crystal	space group	system	method	result	experiment
C3 Nb1 Ti5	C2/m, no. 12	-	r2SCAN	ω$_{p}$,mid/ω$_{p}$,max (principal values) 0.93; α$_{sol}$ (flat surface) 50 %; visible light transmittance of a film 10 nm thick 28 %; plasmonic figure of merit −ε′/ε″ at 633 nm 0.00; reflectivity at 633 nm 44 %; reflectance contrast between polarisations at 633 nm 11 points	-
Sr3CaO4	Pm-3m	-	MPB, on r²SCAN with the gap of HSE06	short-wavelength limit of anomalous group-velocity dispersion in a waveguide 671 nm	-
LaAu9Zn3	C2/m	-	r²SCAN, with independent particles	film extinction coefficient at 365 nm 2.26; film RI at 365 nm 1.82	-
Al5 Sc1 Ti2	P4/mmm, no. 123	-	PBEsol	computed bandgap 0.00 eV	-
La2 Li1 Te3	Immm, no. 71	-	r²SCAN+rVV10	V/N 32.4 Å³ per atom	-
La$_{2}$Hf$_{2}$O$_{7}$ pyrochlore	-	-	PBEsol	D$_{calc}$ 8.08 g cm⁻³; decomposition energy (negative if stable) -59 meV atom⁻¹	density = 7.84 g/cm³ (pyrochlore)
La1 Mg4 Zn2	P4$_{2}$/mnm, no. 136	-	r²SCAN, from the optical spectrum	free-carrier plasma energy 3.42 eV	-
Hf1 Mn6 Sn6	P6/mmm, no. 191	-	r²SCAN+DMFT at 600 K with a fixed double counting, paramagnetic, with an assumed rate for phonons	DMFT resistivity at 600 K 213 μΩ-cm	-
La5As4S	Immm	-	r2SCAN	r2SCAN square-wire resistivity ρ (w = 8 nm, T = 300 K, any SOC correction included) 57.4 μΩ-cm; r2SCAN Drude scattering time τ of electrons at 300 K, including any SOC correction 19.9 fs; r2SCAN Ziman electron-phonon resistivity at 77 K, SOC-corrected where applicable 4.46 μΩ-cm; plasma energy ħω_p calculated with r2SCAN, including any SOC shift 2.93 eV; r2SCAN phonon-limited temperature coefficient of resistivity α at 300 K with any correction for spin-orbit coupling 0.360 % per K; resistivity anisotropy ρ$_{max}$/ρ$_{min}$ (r2SCAN, with any spin-orbit correction) 1.07	-
P2 S3(100)	Pnma, no. 62	-	r²SCAN+rVV10	surface formation energy 0.19 J m⁻²	-
N3 P1 Si1	Pmn2$_{1}$, no. 31	-	r2SCAN	formation enthalpy -0.76 eV atom⁻¹	-
Y4Zn3In	R-3m	-	r²SCAN, harmonic	RMS displacement of Zn along one axis at 298 K (r2SCAN) 0.121 Å	-
Mg3TeSe2	Cmc21	temperature: 300	r²SCAN+rVV10	κ$_{L}$ along c at 300 K (r2SCAN-BTE) 10.34 W/mK	-
o-ErMnO$_{3}$	-	-	r²SCAN+U	D$_{calc}$ 8.07 g cm⁻³; decomposition energy (negative if stable) 21 meV atom⁻¹	ErMnO3 (hexagonal, P63cm): density = 7.282 g/cm³ (X-ray diffraction)
B1 C4 Li1 N4	P$\bar{4}$3m, no. 215	-	r2SCAN	inverse absorption coefficient α⁻¹ at 30.4 nm from time-dependent density functional theory 35.1 nm; inverse absorption coefficient α⁻¹ at 58.4 nm from time-dependent density functional theory 24.8 nm; TD-DFT reflectivity R at λ = 30.4 nm 0.26 %; TD-DFT reflectivity R at λ = 58.4 nm 2.5 %	-
Hg1 Se2 Te1(201)	C2/m, no. 12	-	r²SCAN+rVV10	surface formation energy 0.29 J m⁻²	-